Calculated properties

Task: estimate the r²SCAN result for an O atom (bonded to 3 In and 1 Ga; to 2 In and 1 Ga without the defect; 3.25 Å from the defect) at an O vacancy holding one H (charge -1; as H on metal; the missing O was bonded to 2 In and 1 Ga; nearest metals Ga at 1.6 Å, In at 1.9 Å, In at 2.4 Å, In at 3.1 Å and Ga at 3.1 Å) in amorphous In-Ga oxide (In:Ga = 2:1) (remark: such values missed their lab check; a learned potential made the glass; metals trap two of the electrons, and in HSE06 such forms are almost never as stable as charge +1).
Answer: ¹⁷O quadrupole coupling constant (C_Q) 2.94 MHz and asymmetry parameter of the nuclear quadrupole interaction 0.18

Task: estimate the HSE06 on r2SCAN geometries result for an O atom (bonded to 1 Ga and 3 Zn; 2.86 Å from the defect) at interstitial H (charge -1; as H on metal; nearest metals Zn at 1.8 Å, Zn at 1.8 Å, Zn at 2.6 Å, Zn at 2.8 Å and Zn at 2.8 Å) in amorphous Ga-Zn oxide (Ga:Zn = 1:5) (remark: such values missed their lab check; a learned potential made the glass; usually not the lowest form at this charge).
Answer: ¹⁷O quadrupole coupling constant (C_Q) -2.50 MHz

Q: What does r2SCAN with semicore states give for an O atom (bonded to 3 Ga at 1.87 to 2.02 Å) in amorphous In-Ga oxide (In:Ga = 1:5) (defect-free, quenched sample 7) (remark: such values missed their lab check; a learned potential made the glass)?
A: The ¹⁷O quadrupole coupling constant (C_Q) is 6.73 MHz.

Task: estimate the HSE06 on r2SCAN geometries result for an O atom (bonded to 4 In; 3.58 Å from the defect) at an O vacancy (charge 0; the missing O was bonded to 3 In; nearest metals In at 1.7 Å, In at 1.8 Å, In at 2.1 Å, In at 3.5 Å and In at 3.8 Å) in amorphous In-Zn oxide (In:Zn = 5:1) (remark: such values missed their lab check; a learned potential made the glass; it may ionize in a larger cell).
Answer: ¹⁷O quadrupole coupling constant (C_Q) -2.57 MHz

Task: estimate the LAK on r2SCAN geometries result for an O atom (bonded to 3 Ga at 1.84 to 1.93 Å) (the lower in coupling of 2 such) in Ga-Zn-O in the amorphous phase (Ga:Zn at. ratio 2:1) (defect-free, melt-quenched sample 5) (remark: such values missed their lab check; a learned potential made the glass).
Answer: ¹⁷O quadrupole coupling constant (C_Q) 5.01 MHz

Q: What does r²SCAN give for an O atom (bonded to 2 Ga and 1 Zn; 3.44 Å from the defect) at two interstitial H from a split H2 (charge 0; as one H on metal and a hydroxyl; the metals nearest to either H are Ga at 1.6 Å, Ga at 2.4 Å, Ga at 2.5 Å, Zn at 2.8 Å and Ga at 3.0 Å) in amorphous Ga-Zn oxide (Ga:Zn = 5:1) (remark: such values missed their lab check; a learned potential made the glass)?
A: The ¹⁷O quadrupole coupling constant (C_Q) is 5.46 MHz and the asymmetry parameter of the nuclear quadrupole interaction is 0.43.